pseudomorphic Os/Cu(110)
functional: DFT (PBEsol)
remark: the same calculation in r2SCAN+rVV10 missed its lab check on wetting; a stack has a lower form in a 2×2 cell
layer 1 addition energy per atom, relative to the equilibrium bulk metal (negative: wets): 2.07 eV
film growth energy per atom for monolayer 2, referenced to the relaxed bulk metal: -0.11 eV
Δγ = (EML/sub − E_sub − N E_bulk)/A: 3.70 J m-2
binding energy per atom of the first monolayer relative to free atoms (positive = bound): 7.39 eV
first-monolayer subsurface energy relative to the surface overlayer, per atom (negative if burial is favoured): -0.87 eV

epitaxial Co film lattice-matched in plane to the bare TaC(100) substrate
functional: DFT (PBEsol)
remark: the same calculation in r2SCAN+rVV10 missed its lab check on wetting
layer 1 addition energy per atom, relative to the equilibrium bulk metal (negative: wets): 1.10 eV
film growth energy per atom for monolayer 2, referenced to the relaxed bulk metal: -0.03 eV
film growth energy per atom for monolayer 3, referenced to the relaxed bulk metal: 0.33 eV
Δγ = (EML/sub − E_sub − N E_bulk)/A: 1.77 J m-2
binding energy per atom of the first monolayer relative to free atoms (positive = bound): 4.72 eV

pseudomorphic Pb on Mo(100)
functional: r2SCAN+rVV10
remark: this method missed its lab check on wetting; the slab's magnetism may be an artefact
layer 1 addition energy per atom, relative to the equilibrium bulk metal (negative: wets): -1.26 eV
film growth energy per atom for monolayer 2, referenced to the relaxed bulk metal: -0.07 eV
film growth energy per atom for monolayer 3, referenced to the relaxed bulk metal: 0.25 eV
Δγ = (EML/sub − E_sub − N E_bulk)/A: -2.05 J m-2
binding energy per atom of the first monolayer relative to free atoms (positive = bound): 4.36 eV
first-monolayer subsurface energy relative to the surface overlayer, per atom (negative if burial is favoured): 3.37 eV

epitaxial Mg film lattice-matched in plane to the bare TiC(100) substrate
functional: r2SCAN+rVV10
remark: this method missed its lab check on wetting
layer 1 addition energy per atom, relative to the equilibrium bulk metal (negative: wets): -0.48 eV
film growth energy per atom for monolayer 2, referenced to the relaxed bulk metal: 0.05 eV
film growth energy per atom for monolayer 3, referenced to the relaxed bulk metal: 0.05 eV
Δγ = (EML/sub − E_sub − N E_bulk)/A: -0.83 J m-2
binding energy per atom of the first monolayer relative to free atoms (positive = bound): 2.30 eV

pseudomorphic Al/Mg(0001)
functional: DFT (PBEsol)
remark: the same calculation in r2SCAN+rVV10 missed its lab check on wetting
layer 1 addition energy per atom, relative to the equilibrium bulk metal (negative: wets): 0.42 eV
film growth energy per atom for monolayer 2, referenced to the relaxed bulk metal: 0.12 eV
film growth energy per atom for monolayer 3, referenced to the relaxed bulk metal: 0.10 eV
Δγ = (EML/sub − E_sub − N E_bulk)/A: 0.77 J m-2
binding energy per atom of the first monolayer relative to free atoms (positive = bound): 3.39 eV
first-monolayer subsurface energy relative to the surface overlayer, per atom (negative if burial is favoured): -0.25 eV

pseudomorphic Re/Pd(100)
functional: DFT (PBEsol)
remark: the same calculation in r2SCAN+rVV10 missed its lab check on wetting
layer 1 addition energy per atom, relative to the equilibrium bulk metal (negative: wets): 1.21 eV
film growth energy per atom for monolayer 2, referenced to the relaxed bulk metal: -0.23 eV
film growth energy per atom for monolayer 3, referenced to the relaxed bulk metal: 0.02 eV
Δγ = (EML/sub − E_sub − N E_bulk)/A: 2.59 J m-2
binding energy per atom of the first monolayer relative to free atoms (positive = bound): 7.57 eV
first-monolayer subsurface energy relative to the surface overlayer, per atom (negative if burial is favoured): -1.33 eV

pseudomorphic Ti/Mo(100)
functional: RPBE
remark: the same calculation in r2SCAN+rVV10 missed its lab check on wetting
layer 1 addition energy per atom, relative to the equilibrium bulk metal (negative: wets): -1.13 eV
film growth energy per atom for monolayer 2, referenced to the relaxed bulk metal: 0.00 eV
film growth energy per atom for monolayer 3, referenced to the relaxed bulk metal: 0.13 eV
Δγ = (EML/sub − E_sub − N E_bulk)/A: -1.80 J m-2
binding energy per atom of the first monolayer relative to free atoms (positive = bound): 5.95 eV
first-monolayer subsurface energy relative to the surface overlayer, per atom (negative if burial is favoured): 0.95 eV

pseudomorphic Ag/Ti(0001)
functional: rev-vdW-DF2
remark: the same calculation in r2SCAN+rVV10 missed its lab check on wetting; the slab's magnetism may be an artefact
layer 1 addition energy per atom, relative to the equilibrium bulk metal (negative: wets): -0.48 eV
film growth energy per atom for monolayer 2, referenced to the relaxed bulk metal: -0.04 eV
film growth energy per atom for monolayer 3, referenced to the relaxed bulk metal: 0.05 eV
Δγ = (EML/sub − E_sub − N E_bulk)/A: -1.05 J m-2
binding energy per atom of the first monolayer relative to free atoms (positive = bound): 3.25 eV
first-monolayer subsurface energy relative to the surface overlayer, per atom (negative if burial is favoured): 0.85 eV

epitaxial Re film lattice-matched in plane to the bare ZrN(100) substrate
functional: RPBE
remark: the same calculation in r2SCAN+rVV10 missed its lab check on wetting
layer 1 addition energy per atom, relative to the equilibrium bulk metal (negative: wets): 2.68 eV
film growth energy per atom for monolayer 2, referenced to the relaxed bulk metal: -1.00 eV
film growth energy per atom for monolayer 3, referenced to the relaxed bulk metal: 0.51 eV
Δγ = (EML/sub − E_sub − N E_bulk)/A: 4.10 J m-2
binding energy per atom of the first monolayer relative to free atoms (positive = bound): 4.36 eV

pseudomorphic V/Re(0001)
functional: DFT (PBEsol)
remark: the same calculation in r2SCAN+rVV10 missed its lab check on wetting
layer 1 addition energy per atom, relative to the equilibrium bulk metal (negative: wets): 0.07 eV
film growth energy per atom for monolayer 2, referenced to the relaxed bulk metal: -0.07 eV
film growth energy per atom for monolayer 3, referenced to the relaxed bulk metal: 0.11 eV
Δγ = (EML/sub − E_sub − N E_bulk)/A: 0.18 J m-2
first-monolayer subsurface energy relative to the surface overlayer, per atom (negative if burial is favoured): -0.11 eV

pseudomorphic Nb/Zr(0001)
functional: rev-vdW-DF2
remark: the same calculation in r2SCAN+rVV10 missed its lab check on wetting
layer 1 addition energy per atom, relative to the equilibrium bulk metal (negative: wets): 0.78 eV
film growth energy per atom for monolayer 2, referenced to the relaxed bulk metal: -0.05 eV
film growth energy per atom for monolayer 3, referenced to the relaxed bulk metal: 0.27 eV
Δγ = (EML/sub − E_sub − N E_bulk)/A: 1.41 J m-2
first-monolayer subsurface energy relative to the surface overlayer, per atom (negative if burial is favoured): -0.45 eV

epitaxial Au film lattice-matched in plane to the bare TiN(100) substrate
functional: r2SCAN+rVV10
remark: this method missed its lab check on wetting
layer 1 addition energy per atom, relative to the equilibrium bulk metal (negative: wets): 0.45 eV
film growth energy per atom for monolayer 2, referenced to the relaxed bulk metal: 0.28 eV
film growth energy per atom for monolayer 3, referenced to the relaxed bulk metal: -0.01 eV
Δγ = (EML/sub − E_sub − N E_bulk)/A: 0.81 J m-2
binding energy per atom of the first monolayer relative to free atoms (positive = bound): 3.37 eV

pseudomorphic Al/Ta(100)
functional: RPBE
remark: the same calculation in r2SCAN+rVV10 missed its lab check on wetting
layer 1 addition energy per atom, relative to the equilibrium bulk metal (negative: wets): -1.13 eV
film growth energy per atom for monolayer 2, referenced to the relaxed bulk metal: 0.21 eV
film growth energy per atom for monolayer 3, referenced to the relaxed bulk metal: -0.13 eV
Δγ = (EML/sub − E_sub − N E_bulk)/A: -1.63 J m-2
binding energy per atom of the first monolayer relative to free atoms (positive = bound): 4.29 eV
first-monolayer subsurface energy relative to the surface overlayer, per atom (negative if burial is favoured): 1.31 eV

pseudomorphic Os/Al(100)
functional: RPBE
remark: the same calculation in r2SCAN+rVV10 missed its lab check on wetting
layer 1 addition energy per atom, relative to the equilibrium bulk metal (negative: wets): 1.17 eV
film growth energy per atom for monolayer 2, referenced to the relaxed bulk metal: -0.06 eV
film growth energy per atom for monolayer 3, referenced to the relaxed bulk metal: 0.47 eV
Δγ = (EML/sub − E_sub − N E_bulk)/A: 2.26 J m-2
binding energy per atom of the first monolayer relative to free atoms (positive = bound): 6.43 eV
first-monolayer subsurface energy relative to the surface overlayer, per atom (negative if burial is favoured): -1.66 eV

pseudomorphic Mg/Ti(0001)
functional: rev-vdW-DF2
remark: the same calculation in r2SCAN+rVV10 missed its lab check on wetting; the slab's magnetism may be an artefact
layer 1 addition energy per atom, relative to the equilibrium bulk metal (negative: wets): -0.36 eV
film growth energy per atom for monolayer 2, referenced to the relaxed bulk metal: -0.01 eV
film growth energy per atom for monolayer 3, referenced to the relaxed bulk metal: 0.07 eV
Δγ = (EML/sub − E_sub − N E_bulk)/A: -0.78 J m-2
binding energy per atom of the first monolayer relative to free atoms (positive = bound): 1.73 eV
first-monolayer subsurface energy relative to the surface overlayer, per atom (negative if burial is favoured): 0.81 eV

pseudomorphic Zn on Au(111)
functional: DFT (PBEsol)
remark: the same calculation in r2SCAN+rVV10 missed its lab check on wetting
layer 1 addition energy per atom, relative to the equilibrium bulk metal (negative: wets): -0.08 eV
film growth energy per atom for monolayer 2, referenced to the relaxed bulk metal: -0.03 eV
film growth energy per atom for monolayer 3, referenced to the relaxed bulk metal: -0.02 eV
Δγ = (EML/sub − E_sub − N E_bulk)/A: -0.18 J m-2
binding energy per atom of the first monolayer relative to free atoms (positive = bound): 1.66 eV
first-monolayer subsurface energy relative to the surface overlayer, per atom (negative if burial is favoured): -0.30 eV